When IrPt3Al6 (P3m1) is calculated with PET-OMat-S (machine-learned potential), the bulk modulus is 153 GPa.

We ran SevenNet-l3i5+D3(BJ) (machine-learned potential) on TiZrBa2O6 (Fm-3m) ((110) biaxial strain, ε = +1.6%) and found that its energy relative to the unstrained cell is 6.830 meV/atom and its mean in-plane stress, positive in tension is 4.785 GPa.

When L12 InPt3 is calculated with PBE, the density of states within about 0.2 eV of the Fermi level is 0.748 states/eV per atom, the mean Fermi velocity is 3.958 10⁵ m/s, the shear modulus (Hill average) is 67.98 GPa, the Young's modulus (Hill average) is 183.1 GPa, the elastic constant C11 is 263.3 GPa and the elastic constant C12 is 166.6 GPa.

We ran LDA on CrHf4NbN6 (P-3m1) and found that its density of states within about 0.4 eV of the Fermi level is 0.325 states/eV per atom, its spin polarisation near the Fermi level is -8.65 % and its largest spin moment on one atom is 1.670 μB.

We ran PBE0@PBE on LaBrCl2 (Pm) (-1.5% uniaxial strain along [100]) and found that its calculated smallest direct gap is 6.904 eV.

When Al3V3N8 (P-6) is calculated with PET-OMat-S (machine-learned potential), the formation energy is -0.91 eV per atom.

We ran WC on cubic trivanadium silicide and found that its density of states within about 0.2 eV of the Fermi level is 1.545 states/eV per atom.

When HgCd4Te5 (I-4) is calculated with Stillinger-Weber (force field), the bulk modulus is 43 GPa.

When AlFeLa2O6 (P4/mmm) is calculated with PBE, the density of states within about 0.2 eV of the Fermi level is 0.268 states/eV per atom and the spin polarisation near the Fermi level is -56.72 %.

We ran vdW-DF on MgSO (R3m) (-0.8% biaxial strain in the (0001) plane) and found that its energy relative to the unstrained cell is 0.807 meV/atom and its mean in-plane stress, positive in tension is -1.026 GPa.

We ran PBE+D3(BJ) on Bi2SbTe3 (P3m1) and found that its formation energy is -0.17 eV per atom.

We ran PBE+D3(BJ) on VWS4 (P-3m1) and found that its lattice constant a is 3.146 Å, its lattice constant c is 23.68 Å, its density is 5.938 g/cm³, its mean distance to the nearest neighbour is 2.373 Å, its shortest distance from S to its first shell of neighbours is 2.340 Å and its longest distance from S to its first shell of neighbours is 2.405 Å.